Calculated properties

formula; symmetry; case; functional; remark; electron effective mass m* [m0]; observed
NaLiNb2S4; P-3m1; -; rVV10; -; 0.63; -
Tl2HfCl4Br2; C2/m; -; r2SCAN; doubtful: two programs disagree under PBEsol; 1.65; -
C12H30I4N2; C2/m; pressure: 1.5 GPa; HSE06; -; 2.01; -
In2Ga2GeO8; C2/m; -2% isotropic strain within the (001) plane; r2SCAN; -; 0.26; -
SnPSe; Pnna; -3% biaxial strain in the (001) plane, other dimensions held; rev-vdW-DF2; -; 0.43; -
Sr3Ga2As4; C2/c; -1.6% isotropic strain within the (100) plane; r2SCAN; -; 0.33; -
NiCdF6; R-3; uniaxial [0001] strain of -1%; PBEsol; doubtful; 3.44; -
Cd2PbSe2Te; P3m1; -; HSE06; -; 0.20; -
PtPbH6; R-3m; -; vdW-DF-cx; -; 0.36; -
wurtzite MgTe; P63mc; -; r2SCAN; -; 0.19; -
cadmium metasilicate; P21/c; uniaxial [010] strain of -2%; PBEsol; -; 0.37; -
Ag3AlGa2S6; P31c; uniaxial [11-20] strain of +0.8%; r2SCAN; -; 0.38; -
C14H8S2; P21/c; -; r2SCAN+D3(BJ); doubtful: the cell isn't fully relaxed; 1.84; -
C2As2O6S2; C2/c; pressure: 6 GPa; HSE06+D3(BJ); doubtful; 1.24; -
C18H8Se4; P21/c; on the lattice of C18H8S4; HSE06+D3; -; 2.50; -
C16H10ZnN4O2; P-1; at 3 GPa; PBEsol+D3(BJ); doubtful; 5.69; -
SrCF; C2/m; -4.5% isotropic strain within the (001) plane; HSEsol; -; 0.82; -
C4H6N4O3S2; P-1; at 2 GPa; r2SCAN+D3(BJ); -; 2.63; -
magnesium metavanadate; P-31m; -; PBEsol; -; 2.85; -
SrCa2MoN4; Pmn21; -; TASK; -; 1.49; -
C26H12S8; P-1; -; TASK; doubtful; 3.49; -
PbTiAs2O8; C2/m; +1.5% isotropic strain within the (010) plane; PBEsol; -; 1.12; -
NaAlTe2; I-42d; -; HSE06; -; 0.22; -
B1 zinc oxide; -; -; HSE06; -; 0.22; ZnO (P63mc): electron mass = 0.27 m_e (mean value)